rev-vdW-DF2 on r²SCAN+rVV10 geometries run on a-Na2Si2O5, reaction Na-O + NH3 → Na-NH2 + H-O of one molecule with one Na-O bond, attack at Na in 5-fold O coordination, breaking a typical 2.28 Å bond to O, which has 1 Si and 3 Na nearest neighbors and bond angles of 86°, 99° and 134° with that bond (remark: not checked against measurements; a learned potential made the glass; other bonds change too; the search is unsure in glasses with a metal; includes a lasting rearrangement of the glass) finished: energy of the molecule beside the bond before it reacts (relative to the free gas and the empty glass) = 0.34 eV
LC-ωPBE-D3(BJ)/SMD//B3LYP-D4 run on breaking of the Ga-As bond in a cluster model of GaAs, Ga(OH)2(H2O)-AsH2, on reaction with HF in the aqueous phase, no further explicit waters, etchant at 1 mol/L, a path on which the metal first binds the new group (remark: this method missed its lab check; the metal has fewer neighbors than in many solids, so may react far more easily than its film; the metal may hold too few waters; ωB97M-V's barriers on metals are below measured ones) finished: Gibbs energy barrier at 25 °C (largest rise from the reactants or any minimum reached first) = 72.3 kJ/mol, log10 of the Eyring rate per bond in s⁻¹ (25 °C, 1 mol/L of etchant) = 0.1
ωB97M-V//ωB97X-D3(BJ) run on gaseous Mn(CH3C(O)O)Cp finished: ground-state spin multiplicity = 6
r²SCAN run on amorphous InGaZnO_x (In/Ga/Zn molar ratio 1/1/2), O atom (bonded to 2 In and 1 Ga; 2.72 Å from the defect) at an O vacancy with one H 3.1 Å away (charge -1; as H on metal; the missing O was bonded to 2 Ga and 1 Zn; the metals nearest to the vacant site are In at 1.8 Å, Zn at 2.1 Å, Ga at 2.7 Å, In at 3.0 Å and Ga at 3.1 Å) (remark: such values missed their lab check; a learned potential made the glass; it may ionize in a larger cell; metals trap two of the electrons, and in HSE06 such forms are almost never as stable as charge +1) finished: quadrupole coupling C_Q of ¹⁷O = 4.60 MHz, field-gradient asymmetry η = 0.32
RPBE//rev-vdW-DF2 run on CCCC(CF)O* → CCCC(C)O* + F* on η2-CuAl(001) (Al/Cu-terminated, axis convention b < c < a) (remark: not checked against measurements; the surface itself rearranges) finished: reaction energy (each species adsorbed separately) = -2.06 eV
r²SCAN with semicore states run on amorphous indium zinc oxide with an atomic In:Zn ratio of 1:5, O atom (bonded to 4 Zn at 1.95 to 2.09 Å), pristine, quenched model 4 (remark: such values missed their lab check; a learned potential made the glass) finished: quadrupole coupling C_Q of ¹⁷O = -3.47 MHz
harmonic transition-state theory on r²SCAN+rVV10//rev-vdW-DF2 run on reaction N2H4* → 2 NH2* on Rh(111) precovered with 2.5 Me-amd per nm², 1.57 nm² cell, Me-amd: N,N'-dimethylacetamidinate (remark: the same calculation in rev-vdW-DF2 missed its lab check on clean surfaces' barriers; the slab's lower magnetic state isn't used) finished: log10 of the forward rate constant in s⁻¹ (200 °C) = 7.2, log10 of the forward rate constant in s⁻¹ (300 °C) = 8.2, log10 of the forward rate constant in s⁻¹ (400 °C) = 8.8, log10 of the backward rate constant in s⁻¹ (300 °C, per site at unit coverages) = -5.0
PBEsol run on ferroelectric orthorhombic Hf0.5Zr0.5O2 (space group Pca21) with 6.25% of the anion sites occupied by S, stress-free, one SQS (Hf16Zr16O60S4), homogeneous switching, polar layers become spacers and spacers become polar (remark: not checked against measurements) finished: switching barrier = 138.8 meV per formula unit, energy of the reversed state relative to the start, with the dopants left in place = 79.6 meV per formula unit, spontaneous polarization (half the charge switched along c) = 60.6 μC/cm²